First-principles data

amorphous In-Ga-Zn oxide (In:Ga:Zn = 4:1:1), metal with the most spin at an O vacancy holding one H (charge 0; with one electron trapped on metals) by HSE06 on r²SCAN geometries (remark: not checked against measurements; a learned potential made the glass; this method's Ga and In couplings were 30 to 70% too small in two measured radicals; the isotropic part lacks core polarization; such forms are almost never the stable ones; most sites may ionize in a larger cell; some sites aren't minima in HSE06) → isotropic ¹¹⁵In hyperfine coupling, mean over 5 sites where that is In 3039 MHz, isotropic ¹¹⁵In HFCC (minimum over 5 sites with In as that atom) 1728 MHz, isotropic part of the ¹¹⁵In hyperfine tensor (highest across 5 sites where the atom concerned is In) 4863 MHz, scatter (1σ) of the isotropic ¹¹⁵In hyperfine coupling over 5 sites where that is In 1316 MHz
InGaZnO4 in a low-density amorphous state at 5.53 g/cm³, metal with the most spin at an O vacancy holding one H (charge 0; with one electron trapped on metals) by HSE06 on r²SCAN geometries (remark: not checked against measurements; a learned potential made the glass; this method's Ga and In couplings were 30 to 70% too small in two measured radicals; the isotropic part lacks core polarization; such forms are almost never the stable ones; most sites may ionize in a larger cell; some sites aren't minima in HSE06) → isotropic ¹¹⁵In hyperfine coupling, mean over 21 sites where that is In 5100 MHz, isotropic ¹¹⁵In HFCC (minimum over 21 sites with In as that atom) 2587 MHz, isotropic part of the ¹¹⁵In hyperfine tensor (highest across 21 sites where the atom concerned is In) 8928 MHz, scatter (1σ) of the isotropic ¹¹⁵In hyperfine coupling over 21 sites where that is In 1642 MHz, isotropic ¹¹⁵In hfcc, average of the 8 sites where it's bound to 4 O 4772 MHz